Formula	Space group	System	Functional	Volume [Å³/atom]
Co-Ru-Cu-Al compound CoRuCuAl2	#99	-	DFT (PBEsol)	12.2
MgPb4S5	R-3m	-	DFT (PBEsol)	24.0
Ta-Ni-Pd-Au compound Ta2Ni3PdAu2	#72	25% unlike-species pairs, Ibam ordering	DFT (PBEsol)	14.0
Ga4Cu8Mn2TiHf	#139	-	DFT (PBEsol)	13.2
gold titanium fluoride (Au2TiF6)	#162	-	DFT (r2SCAN)	13.8
Rh-Cu-Al compound RhCu3Al3	#160	-	MACE-MPA-0 (machine-learned potential)	13.8
CdZnGe2As4	I-4	-0.8% uniaxial strain along [001]	optPBE-vdW	25.3
CdZn3SiO6	R3m	-	DFT (r2SCAN)	11.4